Computed values

Q: What does TASK on r2SCAN geometries give for diamond-cubic Ge (Fd-3m) with 3.12% of its atoms replaced by Pb (1.4×10²¹ cm⁻³) (neutral dopants on a regular lattice, r2SCAN cell of the dopant-free crystal, SOC off, L valley used for the CBM) (remark: not checked against measurements)?
A: The scattering potential of the dopant for conduction electrons (product of cell volume and r.m.s. matrix element, wave vector change 1.11 Å⁻¹, 0.03 eV from the band edge) is 4 eV Å³.

Task: estimate the HSE06 on r2SCAN geometries result for silicon (space group Fd-3m) substitutionally doped with lead to 7.7×10²⁰ atoms/cm³ (1.56 atomic percent) (periodically doped with neutral impurities, r2SCAN cell parameters from before doping, excluding SOC) (remark: not checked against measurements).
Answer: scattering potential of the dopant for conduction electrons (product of cell volume and r.m.s. matrix element, wave vector change 0.58 Å⁻¹, 0.04 eV from the band edge) 25 eV Å³

Task: estimate the TASK on r2SCAN geometries result for GaN (P63mc) with Te on 1.39% of the N sites (6.1×10²⁰ cm⁻³) (periodic array of neutral dopants, at the undoped r2SCAN lattice, no spin-orbit coupling) (remark: not checked against measurements).
Answer: scattering potential of the dopant for conduction electrons (product of cell volume and r.m.s. matrix element, wave vector change 0.40 Å⁻¹, 0.65 eV from the band edge) 130 eV Å³

Q: What does r2SCAN give for Si-site-doped SiGe (F-43m) with 8.7×10²⁰ Sn atoms per cm³ (3.7% of that sublattice) (periodically doped ordered alloy, neutral impurities, r2SCAN cell parameters from before doping, excluding SOC) (remark: not checked against measurements)?
A: The scattering potential of the dopant for conduction electrons (product of cell volume and r.m.s. matrix element, wave vector change 1.07 Å⁻¹, 0.12 eV from the band edge) is 9 eV Å³.

Task: estimate the r2SCAN result for tantalum-doped SnO2 (P42/mnm) with [Ta_Sn] = 5.7×10²⁰ cm⁻³ (2.08% of that sublattice) (periodically doped with neutral impurities, r2SCAN cell parameters from before doping, excluding SOC) (remark: not checked against measurements).
Answer: scattering potential of the dopant for conduction electrons (product of cell volume and r.m.s. matrix element, wave vector change 0.57 Å⁻¹, 1.07 eV from the band edge) 47 eV Å³

Q: What does r2SCAN give for diamond-cubic Si (Fd-3m) with 3.12% of its atoms replaced by C (1.5×10²¹ cm⁻³) (periodically doped with neutral impurities, r2SCAN cell parameters from before doping, excluding SOC) (remark: not checked against measurements)?
A: The scattering potential of the dopant for conduction electrons (product of cell volume and r.m.s. matrix element, wave vector change 1.15 Å⁻¹, 0.13 eV from the band edge) is 21 eV Å³.

Q: What does r2SCAN give for InGaZnO4 in the R3m structure with 25% Sc occupancy of the Zn positions (dopant density 3.1×10²¹ cm⁻³) (layered Ga/Zn ordering, periodically repeated neutral impurities, r2SCAN lattice of the pure host crystal, spin-orbit coupling not included) (remark: not checked against measurements)?
A: The scattering potential of the dopant for conduction electrons (product of cell volume and r.m.s. matrix element, wave vector change 1.12 Å⁻¹, 2.69 eV from the band edge) is 13 eV Å³.

Task: estimate the LAK on r2SCAN geometries result for β-Ga2O3 (space group C2/m) doped with 6.3×10²⁰ cm⁻³ W substituting for 1.67% of the Ga (ordered neutral dopants, site CN = 6 (O neighbors), undoped-host lattice (r2SCAN), site sym. m, w/o SOC) (remark: not checked against measurements; dopant states pin the Fermi level, so the carrier count is an estimate).
Answer: scattering potential of the dopant for conduction electrons (product of cell volume and r.m.s. matrix element, wave vector change 0.56 Å⁻¹, 0.92 eV from the band edge) 31 eV Å³

Task: estimate the LAK on r2SCAN geometries result for ZnO:Sb (P6₃mc) with [Sb] = 8.8×10²⁰ cm⁻³ (2.08% of Zn sites) (ordered neutral dopants, r2SCAN lattice parameters of the pristine host, site symmetry 3m, spin-orbit coupling neglected) (remark: not checked against measurements; another form is close in energy, and other methods may prefer it).
Answer: scattering potential of the dopant for conduction electrons (product of cell volume and r.m.s. matrix element, wave vector change 0.60 Å⁻¹, 1.05 eV from the band edge) 95 eV Å³

Task: estimate the r2SCAN result for Si3Ge:Bi (P-4m2, [Bi] = 7.5×10²⁰ cm⁻³, 2.08% of Si sites) (ordered alloy, periodic array of neutral dopants, site beside 2 Si and 2 Ge, at the undoped r2SCAN lattice, site symmetry mm2, no spin-orbit coupling) (remark: not checked against measurements; another form is close in energy, and other methods may prefer it).
Answer: scattering potential of the dopant for conduction electrons (product of cell volume and r.m.s. matrix element, wave vector change 0.57 Å⁻¹, 0.21 eV from the band edge) 48 eV Å³

Task: estimate the HSE06 on r2SCAN geometries result for Si3Ge (P-4m2) with C on 6.25% of the Ge sites (7.5×10²⁰ cm⁻³) (ordered alloy, periodic array of neutral dopants, at the undoped r2SCAN lattice, no spin-orbit coupling) (remark: not checked against measurements).
Answer: scattering potential of the dopant for conduction electrons (product of cell volume and r.m.s. matrix element, wave vector change 0.57 Å⁻¹, 0.21 eV from the band edge) 14 eV Å³

Task: estimate the LAK on r2SCAN geometries result for InAs (F-43m) with Sn on 1.56% of the In sites (2.8×10²⁰ cm⁻³) (periodic array of neutral dopants, at the undoped r2SCAN+rVV10 lattice, no spin-orbit coupling) (remark: not checked against measurements).
Answer: scattering potential of the dopant for conduction electrons (product of cell volume and r.m.s. matrix element, wave vector change 0.45 Å⁻¹, 1.25 eV from the band edge) 180 eV Å³